First-principles data

We ran DD-RSH-CAM with spin-orbit coupling on Mg2 O6 Sb1 Sc1 (R3) and found that its calculated E_g is 7.32 eV. When O8 Sn1 Zr3 (I-42m) is calculated with HSE06 hybrid DFT, the calculated E_g is 5.49 eV. We ran HSE06 hybrid DFT on Ag2CdSiTe2Se2 (C2) and found that its calculated E_g is 1.59 eV. We ran r2SCAN meta-GGA on Ba1 C1 O2 (Imm2) and found that its calculated E_g is 2.09 eV.